First-principles data

| Formula | Symmetry | Method | Theoretical Eg [eV] |
|---|---|---|---|
| Sr2PtAuAl12 | #139 | DFT (LDA) | 0.00 |